Calculated properties

With r2SCAN, we obtain for the molybdenum monophosphide (10-10) surface (P-6m2) (WC-type structure, 16.8 Å slab, cut between atomic planes 1.87 Å apart, with P outermost on one side and Mo on the other, reconstructed in a cell of 6.36 × 6.47 Å, on the side cut with Mo outermost, for the outermost P atom) (remark: r2SCAN probably overstates the clean faces' magnetism) a net Bader charge of -0.61 e and a minimum P-Mo distance of 2.447 Å. With harmonic transition-state theory on rev-vdW-DF2, we obtain for the reaction NiCp(NO)* → Ni(cyclo[CCHCHCHCH])(NO)* + H* on Ni/Si-terminated NiSi(111) precovered with 7.8 Ni per nm² (1.16 nm² cell) (remark: this method missed its lab check on clean surfaces' barriers; may be too fast, as any rise to the separated fragments isn't counted) a lg(k_fwd/s⁻¹) at 200 °C of 5.8, a lg(k_fwd/s⁻¹) at 300 °C of 7.0, a lg(k_fwd/s⁻¹) at 400 °C of 7.8 and a log10 γ at 300 °C, γ = reaction probability per gas-surface collision of 0.0. With PBEsol, we obtain for polar orthorhombic (Pca21) ZrO2 with La on 6.25% of the cation sites and H on 3.12% of the anion sites (stress-free, one quasi-random Zr30La2O62H2 cell, uniform polarization reversal with the polar and spacer layers swapping roles) (remark: not checked against measurements) a ferroelectric switching energy barrier of 54.8 meV per formula unit, an energy of the switched state referenced to the as-built state, dopants staying on the same sites of 31.3 meV per formula unit and a switched charge density along c divided by two (Ps) of 50.1 μC/cm². Calculations on the Zr_Ga–O_i center in β-gallia (C2/m) (charge 0, spin 1/2, on the Ga site with 6 O at a mean 2.00 Å, about C1 symmetry, nucleus: Zr with 7 O at 2.05 to 2.24 Å, part of the defect, 2.08 Å from the atom with the most spin) with DD-PBE0 on HSE06 geometries (remark: this charge is never the stable one; the isotropic part lacks core polarization) yield an axial hyperfine parameter b of ⁹¹Zr (defined by A∥ = a + 2b) of -0.70 MHz. With HSE06 ΔSCF, we obtain for an added F atom (bonded to 1 Si at 1.61 Å; 0.3 Å into the amorphous SiO2 from the interface) at a Si dangling bond (backed by two Si and one Ge) with added F (charge 0; 0.3 Å into the Si0.75Ge0.25 from the interface) in a stack of SiO2 on Si0.75Ge0.25(110) biaxially strained to the Si lattice constant (remark: atoms' shifts narrowly missed their lab check; one small model of the interface) a F 1s BE referenced to the Si0.75Ge0.25 VBM (calibrated to a single experimental peak) of 684.83 eV. With PBEsol on rescaled r²SCAN geometries (VASP), we obtain for Nb_Sc at the (111) APB in scandium trialuminide (Pm-3m) (with a shift of 1/2[1-10], relative to its site in the bulk) (remark: not checked against measurements; the reference site may not be converged) a relative energy of the site adjacent to 11 Al and 1 Sc atoms at a distance of 1.2 Å from the middle of the fault of -0.402 eV and a site energy ΔE for 12-fold Al coordination, 3.5 Å from the central plane of the planar defect of -0.093 eV. Calculations on the Sc_Hf–V_O center in ordered Hf0.5Zr0.5O2 (Pc) (an ordered alloy, in its lowest form at each charge) with HSE06 (remark: the supercell may bias an open shell's anisotropy; not checked against measurements) yield a lowest eigenvalue of the elastic dipole tensor in charge state 0 (positive for lattice expansion) of -3.8 eV, an intermediate principal elastic dipole component, charge 0 (sign convention: positive = expansive) of -0.1 eV and a highest principal component of the elastic dipole tensor, P_max (charge state 0, positive for expansion of the host) of 1.7 eV. With r2SCAN, we obtain for (111) cleavage with Cr replacing Ir atoms at the fracture plane in iridium (Fm-3m) (3.91 Cr per nm² or 1 per 4 primitive cells of the plane, neutral cell, cut between atomic planes 2.22 Å apart) (remark: r2SCAN probably overstates the clean faces' magnetism) a decohesion energy for complete rigid separation of 5.327 J/m². With HSE06 on r²SCAN geometries, we obtain for an In atom (with a share of the trapped electrons; neighbours O at 2.12, 2.16, 2.19, 2.34 and 2.38 Å; nearest metal In at 2.77 Å; 2.69 Å from the defect) at interstitial H (charge -1; as a hydroxyl; nearest metals Ga at 2.5 Å, In at 2.5 Å, In at 2.7 Å, In at 2.7 Å and In at 2.8 Å) in amorphous In-Ga oxide (In:Ga = 1:1) (remark: such values missed their lab check, which had only other elements; a learned potential made the glass; it may ionize in a larger cell; metals trap two of the electrons, and in HSE06 such forms are almost never as stable as charge +1; includes a lasting rearrangement of the glass) a ¹¹⁵In NMR quadrupolar coupling parameter C_Q of -268 MHz and an asymmetry ηQ of the quadrupole coupling tensor of 0.46. Calculations on the deposition of ZrSi2(s) from ZrF4(g) and 4 SiH2Cl2(g), releasing 2 SiF2(g) and 8 HCl(g) with rev-vdW-DF2 (remark: this method missed its lab check, putting depositions too far uphill) yield a reaction energy without zero-point or thermal corrections of 8.12 eV, a reaction free energy ΔG(T = 200 °C, pi = 1 bar for each gas) of 4.89 eV, a reaction free energy ΔG(T = 300 °C, pi = 1 bar for each gas) of 4.26 eV and a reaction free energy ΔG(T = 400 °C, pi = 1 bar for each gas) of 3.62 eV. With HSE06, we obtain for the Si_Hf–Si_Hf center in hafnium orthosilicate (I41/amd) (charge +1, spin 1/2, about C1 symmetry, nucleus: O with 1 Si at 1.63 Å and 2 Hf at 2.12 to 2.28 Å, 2.8 Å from the atom with the most spin) an isotropic hyperfine interaction with the oxygen-17 nucleus of -4.68 MHz, an A_dip(¹⁷O) (A∥ = A_iso + 2A_dip) of -4.36 MHz, an eQV_zz/h at the ¹⁷O nucleus of 2.85 MHz, an asymmetry of the EFG tensor of 0.88, a spin density integrated over the atom's Voronoi cell of 0.022 electrons and a site-projected net spin of s character (PAW sphere) of 0.001 electrons. With PBEsol on HSE06 geometries, we obtain for an Os_Al center in corundum (aluminium oxide) (charge +3, spin 1, about C1 symmetry, nucleus: Al with 6 O at 1.79 to 2.10 Å, 2.92 Å from the atom with the most spin) (remark: the isotropic part lacks core polarization) a ²⁷Al Fermi contact coupling A_iso of 9.99 MHz and a ²⁷Al dipolar hyperfine coupling b (A∥ = a_iso + 2b) of 1.21 MHz.